## amorphous Ga-Zn-O with Ga:Zn = 5:1, Ga atom (bonded to 4 O; 3.94 Å from the defect) at interstitial H (charge -1; as H on metal; nearest metals Zn at 1.6 Å, Ga at 1.7 Å, Ga at 3.0 Å, Ga at 3.1 Å and Ga at 3.6 Å)
HSE06 on r2SCAN geometries results
remark: such values missed their lab check; a learned potential made the glass; usually not the lowest form at this charge
nuclear quadrupole coupling constant C_Q of ⁷¹Ga: 14.0 MHz

## amorphous Ga-Zn-O with Ga:Zn = 2:1, Ga atom (bonded to 5 O at 1.84 to 2.07 Å), quenched structure 8, no defects
LAK on r2SCAN geometries results
remark: such values missed their lab check; a learned potential made the glass
nuclear quadrupole coupling constant C_Q of ⁷¹Ga: -8.1 MHz

## amorphous mixed oxide of indium, gallium and zinc in the atomic proportions 1:4:1, Ga atom (bonded to 4 O; 3.25 Å from the defect) at an O vacancy holding one H (charge -1; as H on metal; the missing O was bonded to 1 In and 2 Ga; nearest metals In at 1.7 Å, Ga at 1.9 Å, Ga at 1.9 Å, Ga at 3.2 Å and Ga at 3.6 Å)
r²SCAN results
remark: such values missed their lab check; a learned potential made the glass; metals trap two of the electrons, and in HSE06 such forms are almost never as stable as charge +1
nuclear quadrupole coupling constant C_Q of ⁷¹Ga: 11.8 MHz
electric field gradient asymmetry parameter: 0.73

## amorphous In-Ga-O with In:Ga = 1:5, Ga atom (bonded to 4 O; 3.99 Å from the defect) at an O vacancy holding one H (charge +1; as H on metal; the missing O was bonded to 1 In and 2 Ga; nearest metals Ga at 2.0 Å, In at 2.1 Å, Ga at 3.0 Å, Ga at 3.1 Å and Ga at 3.6 Å)
r²SCAN results
remark: such values missed their lab check; a learned potential made the glass
nuclear quadrupole coupling constant C_Q of ⁷¹Ga: 22.1 MHz
electric field gradient asymmetry parameter: 0.60

## non-crystalline Ga2O3, Ga atom (bonded to 5 O; 4.00 Å from the defect) at an O vacancy with one H 2.1 Å away (charge -1; as H on metal; the missing O was bonded to 3 Ga; the metals nearest to the vacant site are Ga at 1.4 Å, Ga at 1.6 Å, Ga at 2.2 Å, Ga at 3.2 Å and Ga at 3.6 Å)
r²SCAN results
remark: such values missed their lab check; a learned potential made the glass; metals trap two of the electrons
nuclear quadrupole coupling constant C_Q of ⁷¹Ga: -18.3 MHz
electric field gradient asymmetry parameter: 0.75

## amorphous Ga-Zn-O with Ga:Zn = 1:1, Ga atom (bonded to 4 O at 1.82 to 1.88 Å) (the 2nd highest in coupling of 3 such), quenched structure 5, no defects
LAK on r2SCAN geometries results
remark: such values missed their lab check; a learned potential made the glass
nuclear quadrupole coupling constant C_Q of ⁷¹Ga: 8.2 MHz

## amorphous mixed oxide of indium, gallium and zinc in the atomic proportions 1:3:2, Ga atom (bonded to 4 O; 3.11 Å from the defect) at interstitial H (charge +1; as a hydroxyl; nearest metals Ga at 2.3 Å, Ga at 2.4 Å, Zn at 2.5 Å, Zn at 2.9 Å and Ga at 3.1 Å)
HSE06 on r2SCAN geometries results
remark: such values missed their lab check; a learned potential made the glass; includes a lasting rearrangement of the glass
nuclear quadrupole coupling constant C_Q of ⁷¹Ga: 11.5 MHz

## amorphous In-Ga-O with In:Ga = 1:1, Ga atom (bonded to 5 O; 2.90 Å from the defect) at interstitial H (charge -1; as H on metal; nearest metals Ga at 1.5 Å, Ga at 1.7 Å, Ga at 2.9 Å, In at 3.0 Å and In at 3.3 Å)
r²SCAN results
remark: such values missed their lab check; a learned potential made the glass; usually not the lowest form at this charge
nuclear quadrupole coupling constant C_Q of ⁷¹Ga: -11.6 MHz
electric field gradient asymmetry parameter: 0.52

## amorphous In-Ga-O with In:Ga = 1:2, Ga atom (bonded to 4 O; 3.97 Å from the defect) at an O vacancy holding one H (charge +1; as H on metal; the missing O was bonded to 1 In and 2 Ga; nearest metals Ga at 1.7 Å, In at 2.2 Å, Ga at 2.4 Å, In at 3.2 Å and Ga at 3.6 Å)
HSE06 on r2SCAN geometries results
remark: such values missed their lab check; a learned potential made the glass
nuclear quadrupole coupling constant C_Q of ⁷¹Ga: -19.4 MHz

## non-crystalline InGaZnO4, Ga atom (bonded to 4 O; 3.26 Å from the defect) at an O vacancy holding one H (charge -1; as H on metal; the missing O was bonded to 1 In, 2 Ga and 1 Zn; nearest metals Zn at 1.9 Å, Ga at 1.9 Å, In at 2.5 Å, Ga at 2.9 Å and Ga at 3.1 Å)
HSE06 on r2SCAN geometries results
remark: such values missed their lab check; a learned potential made the glass; it may ionize in a larger cell; metals trap two of the electrons, and in HSE06 such forms are almost never as stable as charge +1; includes a lasting rearrangement of the glass; the sign means little, as η is near 1
nuclear quadrupole coupling constant C_Q of ⁷¹Ga: -8.5 MHz

## amorphous mixed oxide of indium, gallium and zinc in the atomic proportions 1:2:1, Ga atom (bonded to 4 O; 3.23 Å from the defect) at an O vacancy (charge +2; the missing O was bonded to 1 In and 2 Ga; nearest metals Ga at 2.0 Å, In at 2.4 Å, Ga at 3.0 Å, Ga at 3.1 Å and Ga at 3.2 Å)
HSE06 on r2SCAN geometries results
remark: such values missed their lab check; a learned potential made the glass
nuclear quadrupole coupling constant C_Q of ⁷¹Ga: 13.7 MHz

## amorphous Ga-Zn-O with Ga:Zn = 1:5, Ga atom (neighbours O at 1.78, 1.80 and 1.81 Å; nearest metal Zn at 2.87 Å; 1.88 Å from the defect) at an O vacancy (charge +2; the missing O was bonded to 2 Ga and 1 Zn; nearest metals Ga at 1.9 Å, Zn at 2.2 Å, Zn at 3.3 Å, Zn at 3.5 Å and Zn at 3.5 Å)
r²SCAN results
remark: such values missed their lab check; a learned potential made the glass; includes a lasting rearrangement of the glass
nuclear quadrupole coupling constant C_Q of ⁷¹Ga: 60.7 MHz
electric field gradient asymmetry parameter: 0.13

## amorphous In-Ga oxide (In:Ga = 2:1), Ga atom (bonded to 5 O; 3.49 Å from the defect) at an O vacancy holding one H (charge +1; as H on metal; the missing O was bonded to 2 In and 1 Ga; nearest metals Ga at 1.9 Å, In at 2.3 Å, In at 2.6 Å, In at 3.2 Å and In at 3.4 Å)
LAK on r2SCAN geometries results
remark: such values missed their lab check; a learned potential made the glass
nuclear quadrupole coupling constant C_Q of ⁷¹Ga: -9.8 MHz

## amorphous Ga-Zn-O with Ga:Zn = 1:2, Ga atom (bonded to 4 O; 3.25 Å from the defect) at an O vacancy holding one H (charge +1; as H on metal; the missing O was bonded to 1 Ga and 3 Zn; nearest metals Zn at 1.7 Å, Zn at 2.3 Å, Zn at 2.5 Å, Zn at 2.6 Å and Ga at 3.3 Å)
r²SCAN results
remark: such values missed their lab check; a learned potential made the glass; includes a lasting rearrangement of the glass
nuclear quadrupole coupling constant C_Q of ⁷¹Ga: -21.9 MHz
electric field gradient asymmetry parameter: 0.48

## amorphous mixed oxide of indium, gallium and zinc in the atomic proportions 1:3:6, Ga atom (bonded to 4 O; 3.30 Å from the defect) at an O vacancy holding one H (charge -1; as H on metal; the missing O was bonded to 2 Ga and 1 Zn; nearest metals Ga at 1.7 Å, Zn at 1.9 Å, Ga at 2.5 Å, Zn at 3.2 Å and Ga at 3.3 Å)
r²SCAN results
remark: such values missed their lab check; a learned potential made the glass; it may ionize in a larger cell; metals trap two of the electrons, and in HSE06 such forms are almost never as stable as charge +1
nuclear quadrupole coupling constant C_Q of ⁷¹Ga: 10.2 MHz
electric field gradient asymmetry parameter: 0.87

## amorphous In-Ga-Zn oxide (In:Ga:Zn = 2:3:1), Ga atom (bonded to 4 O; 3.48 Å from the defect) at an O vacancy holding two H (charge 0; as two H on metals; the missing O was bonded to 2 In and 2 Ga; nearest metals Ga at 2.2 Å, In at 2.3 Å, In at 2.4 Å, Ga at 2.5 Å and In at 3.4 Å)
r²SCAN results
remark: such values missed their lab check; a learned potential made the glass
nuclear quadrupole coupling constant C_Q of ⁷¹Ga: -8.0 MHz
electric field gradient asymmetry parameter: 0.16